DFT results

clean Mo(110), reaction SiH3(NiPr2) → SiH2(NiPr2)* + H* (SiH3(NiPr2) = (diisopropylamino)silane), supercell area 1.12 nm², p$_{gas}$ = 10 Pa by transition-state theory on rev-vdW-DF2//r²SCAN+rVV10 (remark: this method missed its lab check on sticking probabilities; an upper limit; no saddle was found) → log10 of the reaction probability at 250 °C 0.0
a-In–Ga–Zn–O with cation ratio In:Ga:Zn = 3:1:1, In atom (neighbours O at 2.02, 2.08, 2.08, 2.11 and 2.31 Å; nearest metal Ga at 3.05 Å; 4.03 Å from the defect) at an O vacancy (charge +1; the missing O was bonded to 2 In, 1 Ga and 1 Zn; nearest metals Ga at 1.6 Å, In at 2.2 Å, In at 2.3 Å, Zn at 2.6 Å and Ga at 3.2 Å) by r²SCAN (remark: a learned potential made the glass; the structure isn't a minimum in HSE06; it may ionize in a larger cell; this form is never the stable one in HSE06) → local s spin magnetization inside the PAW sphere 0.003 electrons, α minus β p-electron population in the atom's PAW sphere 0.000 electrons, net spin of d character in the atom's projector augmented-wave sphere 0.000 electrons
amorphous InZnO_x (In/Zn = 1/3), O atom (bonded to 1 In and 3 Zn; 3.02 Å from the defect) at an O vacancy holding one H (charge -1; as H on metal; the missing O was bonded to 3 In and 1 Zn; nearest metals In at 1.7 Å, Zn at 2.0 Å, Zn at 2.2 Å, Zn at 2.7 Å and Zn at 3.0 Å) by LAK on r²SCAN geometries (remark: such values missed their lab check; a learned potential made the glass; it may ionize in a larger cell; metals trap two of the electrons, and in HSE06 such forms are almost never as stable as charge +1) → C_Q (e²qQ/h) of ¹⁷O -2.21 MHz
water-induced Si–Br bond scission in the SiH$_2$(SiH$_3$)–Br cluster model of post-halogen-etch Si in aqueous media, 3 additional explicit water molecules, pure water, associative mechanism by ωB97M-V/C-PCM//B3LYP-D4 (remark: this method missed its lab check; no saddle was found, so a constrained structure stands in for it) → first transition-state free energy referenced to the reactants at infinite separation (silicon–oxygen bond formation, 25 °C) 27.5 kJ mol⁻¹